crystal  symmetry  method  energy of formation [eV per atom]
Ra4NiRe2O12  R-3m  r²SCAN+U  -2.48
KAc5S8  I-4  r²SCAN+rVV10  -2.48
Y6Pt2C  P21/c  r²SCAN  -0.79
Cu2Ge  I4/mmm  r²SCAN  0.12
MgCuAgZn  F-43m  r²SCAN  -0.08
Sr3Y2PuN6  C2/m  r²SCAN  -1.34
AgCrTiS4  I212121  r²SCAN  -1.06
C16H13NO5  P-1  r²SCAN+rVV10  -0.16